According to r2SCAN+rVV10, a C atom (in C2H6N; bonded to 3 H and N; one of 2 alike) of reacted Zr(NMe2)4 (split into C6H18FN3Zr (with F from the slab, with no bond to the surface) and C2H6N (on Si)) on β-Si3N4(0001) carrying 6.0 F nm⁻² and 6.0 NH nm⁻² (coverage 0.67 per nm²) (remark: other products may be lower) has a minimum C–H bond length of 1.09 Å, a C-H bond length (max) of 1.10 Å, a C-N bond distance of 1.45 Å and a vertical distance above the highest heavy atom of the adsorbate-free surface of 0.9 Å.

According to r2SCAN+rVV10, a C atom (bonded to 3 H and N; one of 2 alike) of intact adsorbed SiMe3(NMe2) on adsorbate-free Pt(111) (coverage 0.94 per nm²) has a minimum C–H bond length of 1.09 Å, a C-H bond length (max) of 1.10 Å, a C-N bond distance of 1.49 Å and a vertical distance above the highest heavy atom of the adsorbate-free surface of 2.9 Å.

According to r2SCAN+rVV10, a C atom (in C2H6N; bonded to 3 H and N; one of 2 alike) of the adsorbed product of the step Sn(NMe2)4 → Sn(NMe2)3* + NMe2* on pristine (10-10)-oriented slab of wurtzite-phase ZnO (coverage 0.75 per nm²) (remark: the product may have lower forms) has a minimum C–H bond length of 1.09 Å, a C-H bond length (max) of 1.10 Å, a C-N bond distance of 1.47 Å and a vertical distance above the highest heavy atom of the adsorbate-free surface of 2.3 Å.

According to r2SCAN+rVV10, a C atom (bonded to 2 H, N and C; one of 2 alike) of intact adsorbed HNEt2 on hydroxylated (-111) face of monoclinic-phase HfO2 bearing 2.3 terminal and 2.3 bridging OH groups per square nanometer (coverage 0.76 per nm²) has a minimum C–H bond length of 1.09 Å, a C-H bond length (max) of 1.10 Å, a C-N bond distance of 1.49 Å, a d_C-C of 1.52 Å and a vertical distance above the highest heavy atom of the adsorbate-free surface of 1.5 Å.